DFT results

Rh$_{5}$AlTa$_{2}$ (space group Fmm2, no. 42), closely spaced dopants | DFT (r2SCAN) | d$_{min}$(Al–Al): 2.825 Å
Sn$_{4}$Pd$_{11}$Al (space group Amm2, no. 38), closely spaced dopants | DFT (r2SCAN) | d$_{min}$(Al–Al): 3.121 Å
Co$_{7}$AlSi$_{8}$ (space group P1, no. 1), middle dopant–dopant configuration | DFT (r2SCAN) | d$_{min}$(Al–Al): 3.870 Å